Compound	Space group	Case	Theory	Result
tetragonal HgMoNi2	#123	-	HSE06 hybrid DFT	calculated E_gap 0.0 eV
monoclinic Cd4Zn2Se5Te	#8	neutral Zn vacancy (V_Zn) (next to 3 Se and 1 Te), 36-site supercell	r2SCAN meta-GGA	average outward movement of the atoms coordinating the defect site -0.061 Å; maximum host-atom displacement 0.133 Å
TiPd9Al2	P4/mmm	Ag substituting for Pd (site 3 of 4), 1 in 36	DFT (PBEsol)	mean density of states in a window of roughly ±0.4 eV centred on E_F 0.578 states/eV per atom
trigonal LaRh2P2	#154	neutral antisite La on the Rh sublattice (La_Rh) (site 2 of 2), 30-site supercell	r2SCAN meta-GGA	average outward movement of the atoms coordinating the defect site 0.220 Å; maximum host-atom displacement 0.659 Å